First-principles data

Compound; Space group; Case; Theory; Remark; Result
NaO₂Cl(100); C2/c; 8.7 Å film; r2SCAN+rVV10; -; computed bandgap energy 3.05 eV
Ni3Sb; Pm-3n; neutral Ni vacancy, 32-atom cell, Sb-rich; r2SCAN+rVV10; -; defect formation enthalpy ΔH_f 0.14 eV
BeZn₄Te₅; I-4; -; SevenNet-l3i5 (machine-learned potential); -; volume per atom 28.2 Å³ per atom
Cd₂Hg₃Zn₂Te₇; Cm; neutral Te vacancy defect (v_{Te}) (site 3 of 7), 42-atom cell; AM05; -; computed HOMO-LUMO gap 0.122 eV
V₃NiIr₂; C2/m; -; SevenNet-0 (machine-learned potential); doubtful: it relaxed to a cell whose proportions differ from the given one's by over 8%; "Hill shear modulus 38.03 GPa; isotropic Young's modulus in the Voigt–Reuss–Hill (VRH) scheme 107.5 GPa; maximum phonon frequency at Γ (simulation cell) 190.1 cm⁻¹; ΔE_mix vs. P4/mmm VIr and P4/mmm VNi 5.537 meV per atom; Poisson's ratio (Hill) 0.413; speed of sound (longitudinal, polycrystalline) 4.528 km/s"
YFe₆Si₆; P6/mmm; -; r2SCAN meta-GGA; -; "unit-cell edge length a 4.955 angstrom; lattice parameter c 7.916 angstrom"
Nb₃S₄; P6₃/m; -; SG4; -; near-Fermi-level density of states (DOS, window half-width ≈ 0.4 eV) 0.441 states/eV per atom
Cs₂GeBr₆(110); Fm-3m; 11.3 Å film; PBEsol+D3; doubtful: it includes the strain energy of another functional's geometry; surface formation energy 0.23 J/m²